{"formula": "CsAgPdSe2", "sg": "Imm2, no. 44", "xc": "MACE-MPA-0 (machine-learned potential)", "volume [Å³ per atom]": 32}
{"formula": "CsAgS3", "sg": "C2/c", "case": "+1% biaxial strain in the (001) plane", "xc": "DFT-PBEsol", "volume [Å³ per atom]": 27}
{"formula": "HgBe2Te3", "sg": "Imm2, no. 44", "xc": "DFT-PBEsol", "low-frequency dielectric constant": 13}
{"formula": "ZnWO4", "sg": "P2/c", "xc": "WC", "remark": "doubtful", "hole effective mass (harmonic mean over directions) [m_0]": 1.346}
{"formula": "Ti3VMoN5", "sg": "R3m, no. 160", "xc": "DFT-PBEsol", "mass density [g/cc]": 6.498, "mean nearest-neighbor separation [Å]": 2.084, "lattice parameter a [Å]": 2.947, "c-axis length [Å]": 36.75, "⟨dNN⟩ (Mo site, 6-fold coordination) [Å]": 2.163}
{"formula": "CuInSi2O6", "sg": "R3, no. 146", "xc": "DFT (LDA)", "electron band mass [m_0]": 0.36}
{"formula": "Mg6Te5Se", "sg": "C2/m, no. 12", "case": "-2.4% uniaxial deformation along [010]", "xc": "LAK", "electron band mass [m_0]": 0.24}
{"formula": "Mg2TiS4", "sg": "P-3m1, no. 164", "xc": "DD-RSH-CAM", "calculated direct band gap [eV]": 2.908}
{"formula": "TaCo2Al5", "sg": "I4/mmm, no. 139", "case": "at 1.5 GPa", "xc": "DFT-r2SCAN", "volume [Å³ per atom]": 13}
{"formula": "W3MoMn8", "sg": "P3m1", "xc": "DFT-r2SCAN", "density of electronic states g(E) within roughly 0.4 eV on either side of the Fermi level [states/eV per atom]": 1.226}
{"formula": "Pt2Te", "sg": "P63/mmc, no. 194", "xc": "DFT-r2SCAN", "C33 [GPa]": 215.7, "C44 [GPa]": 62.59, "νH": 0.367, "longitudinal acoustic velocity (polycrystalline average) [km s⁻¹]": 3.924, "shear sound speed (polycrystalline) [km s⁻¹]": 1.798, "ΘD (elastic) [K]": 223.9}
{"formula": "C5H12S4", "sg": "I-4, no. 82", "xc": "rev-vdW-DF2", "calculated Eg [eV]": 4.2}